Computed values

PtAl2 [I4/mcm], (100) surface, 12.2 Å film | GGA-PBE | surface energy γ 1.35 J/m^2
InGa4P5 [Cm], (010) surface, 7.8 Å film | PET-MAD-S 1.6 (machine-learned potential) | surface energy γ 0.82 J/m^2
Co4HfZrSi4 [C2/m], (010) surface, 5.5 Å film | GGA-PBEsol | surface energy γ 2.87 J/m^2
(11-20)-oriented Ga2SbBi surface [R3m, no. 160], 4.5 Å thin film | GGA-PBE | surface energy γ 0.30 J/m^2
(100)-oriented NiCoSi2 surface [Pmn2_1, no. 31], 4.8 Å thin film | GGA-PBE | surface energy γ 1.95 J/m^2
(111)-oriented L12 Sn3La surface [Pm-3m, no. 221], 11.1 Å thin film | SevenNet-l3i5 (machine-learned potential) | surface energy γ 0.32 J/m^2
(0001)-oriented Rh3Si2 surface [P-3m1, no. 164], 15.1 Å thin film | GGA-PBE (remark: doubtful: it includes the strain energy of another functional's geometry) | surface energy γ 1.65 J/m^2
Au5CuSn6 [P-3m1], (10-10) surface, 3.7 Å film | PBE+D3(BJ) (remark: doubtful: it includes the strain energy of another functional's geometry) | surface energy γ 0.87 J/m^2
MnP-type PtGe [Pnma], (100) surface, 11.4 Å film | r²SCAN (remark: doubtful: it includes the strain energy of another functional's geometry) | surface energy γ 1.36 J/m^2
(010)-oriented GaAgSeTe surface [Cm, no. 8], 7.9 Å thin film | GGA-PBEsol (remark: doubtful: the cells may differ in a second way, such as a distortion that only some of them made, so their differences needn't come from the stated change) | surface energy γ 0.28 J/m^2
(010)-oriented CaSb2 surface [P2_1/m, no. 11], 10.7 Å thin film | PET-OMat-S (machine-learned potential) | surface energy γ 0.51 J/m^2
hexagonal NiSe [P63/mmc], (10-10) surface, 15.8 Å film | PET-OMat-S (machine-learned potential) | surface energy γ 0.45 J/m^2
(001)-oriented rock-salt LuN surface, 9.4 Å thin film | GGA-PBE (remark: doubtful: it includes the strain energy of another functional's geometry) | surface energy γ 1.15 J/m^2
(11-20)-oriented Ga2BSbAs2 surface [P3m1, no. 156], 7.8 Å thin film | r2SCAN+D3(BJ)-ATM | surface energy γ 0.85 J/m^2
(100)-oriented GeSiO4 surface [Pmn2_1, no. 31], 8.3 Å thin film | LDA (remark: doubtful: it includes the strain energy of another functional's geometry) | surface energy γ 2.63 J/m^2
(010)-oriented PtRu5 surface [Pmmn, no. 59], 19.3 Å thin film | SevenNet-0 (machine-learned potential) | surface energy γ 2.82 J/m^2